Computed values

r²SCAN+rVV10 run on SiO2 (amorphous, F coverage 4.1 nm⁻²), etch step (*O)2SiF2 + COF2(g) → (*O)SiF3 + *OCOF (COF2 breaking the Si-O back bond), at the Si that starts bonded to F at 1.56, F at 1.58, O at 1.60 and O at 1.61 Å, whose 1.61 Å bond breaks, 1.45 nm² cell (remark: one edge is a state of the slab's back; one patch of a glass that a learned potential made; one site of one small amorphous model; the surface is metastable, as it has a lower form) finished: highest occupied level of the slab (before the step, relative to vacuum) = -8.84 eV, lowest unoccupied level of the slab (before the step, relative to vacuum) = -2.35 eV
r²SCAN+rVV10 run on silicon (100) surface in the 2×1 reconstruction with one fluorine atom at each end of every dimer, etch step (*Si)2(*SiF)SiF + F2(g) → (*Si)2SiF2 + *SiF2 (F2 breaking the Si-Si dimer bond; biaxially strained by -2%), 1.14 nm² cell (remark: its k-points omit Γ, so the gap may be too wide) finished: highest occupied level of the slab (before the step, relative to vacuum) = -6.61 eV, lowest unoccupied level of the slab (before the step, relative to vacuum) = -5.20 eV, highest occupied level of the slab (after the step, with any gaseous product gone, relative to vacuum) = -6.62 eV, lowest unoccupied level of the slab (after the step, with any gaseous product gone, relative to vacuum) = -5.26 eV
r²SCAN+rVV10 run on surface-chlorinated monoclinic HfO2(-111) (Cl coverage: 9.2 atoms/nm²), 1.31 nm² cell (remark: includes the strain of a crowded layer) finished: highest occupied level of the slab (relative to vacuum) = -7.85 eV, lowest unoccupied level of the slab (relative to vacuum) = -4.20 eV
r²SCAN+rVV10 run on amorphous Si3N4 with 4.3 NH2 and 4.3 NH per 100 Å² of surface, inhibitor layer of CF3C2H4SH (bound by CF3C2H4SH + NH2* → C3H4SF3* + NH3), 1.16 nm² cell, 0.9 molecules per nm² (remark: one patch of a glass that a learned potential made; the slab has a lower form; this layer may not form) finished: highest occupied level of the slab (relative to vacuum) = -5.07 eV, lowest unoccupied level of the slab (relative to vacuum) = -1.11 eV
r²SCAN+rVV10 run on bare Si0.5Ge0.5(100), with buckled dimers (p(2×2)), etch step Br2(g) → Br (on 1 Ge) + Br (on 1 Si) (Br2 breaking its Br-Br bond), 1.22 nm² cell (remark: its k-points omit Γ, so the gap may be too wide; one random arrangement of the alloy) finished: highest occupied level of the slab (before the step, relative to vacuum) = -5.29 eV, lowest unoccupied level of the slab (before the step, relative to vacuum) = -4.72 eV
r²SCAN+rVV10 run on germanium (100) surface, initially bare with p(2×2) buckled dimers, with 6.3 × 10¹⁴ F atoms/cm² adsorbed, 1.28 nm² cell (remark: this method missed its lab check on level shifts) finished: highest occupied level of the slab (relative to vacuum) = -7.23 eV, lowest unoccupied level of the slab (relative to vacuum) = -5.91 eV
r²SCAN+rVV10 run on 4H-SiC(0001), with one H on each top Si atom, etch step (*C)3SiF + HF(g) → (*C)2SiF2 + *CH (HF breaking the Si-C back bond), 0.98 nm² cell (remark: on the hexagonally stacked one of this polytype's two terraces) finished: highest occupied level of the slab (before the step, relative to vacuum) = -6.31 eV, lowest unoccupied level of the slab (before the step, relative to vacuum) = -3.49 eV, change in the cell's outward dipole (at the transition state, from the surface before the step) = -0.02 e Å
r²SCAN+rVV10 run on H-covered AlN(0001), neutral In atom on Al's site, H on three top atoms in four, 1.00 nm² cell (remark: includes a rearrangement of the surface; its k-points omit Γ, so the gap may be too wide) finished: highest occupied level of the slab (with In in the top atomic layer (a covered site), relative to vacuum) = -7.99 eV, lowest unoccupied level of the slab (with In in the top atomic layer (a covered site), relative to vacuum) = -3.90 eV, highest occupied level of the slab (with In in the top atomic layer (a threefold site), relative to vacuum) = -8.00 eV, lowest unoccupied level of the slab (with In in the top atomic layer (a threefold site), relative to vacuum) = -5.52 eV
r²SCAN+rVV10 run on Cu2O(100) with 5.6 bridging OH per nm² (a model of copper's native oxide), inhibitor layer of butanal (bound by butanal → C4H8O*), 1.43 nm² cell, 0.7 molecules per nm² (remark: sensitive to the site; this layer may not form) finished: highest occupied level of the slab (relative to vacuum) = -4.05 eV, lowest unoccupied level of the slab (relative to vacuum) = -2.91 eV
r²SCAN+rVV10 run on fluorinated rutile SnO2(110), with 4.7 terminal F and 4.7 bridging F per nm², etch step *SnF + *O + HF(g) + HF(g) → *SnF-F + *O-H + HF(g) (HF splitting its H-F bond over SnF and O, with a second HF as the proton's relay), 1.29 nm² cell (remark: sensitive to the slab's thickness) finished: highest occupied level of the slab (before the step, relative to vacuum) = -9.97 eV, lowest unoccupied level of the slab (before the step, relative to vacuum) = -7.81 eV